Computed values

cubic PdNiZnIn [F-43m] | GAM | N(E) within ~0.2 eV of EF 0.491 states/eV per atom | mean Fermi velocity ⟨vF⟩ 7.183 10⁵ m/s | Hill shear modulus 37.48 GPa | polycrystalline Young's modulus (Hill) 100.7 GPa | second-order elastic constant C11 123.0 GPa | second-order elastic constant C12 99.94 GPa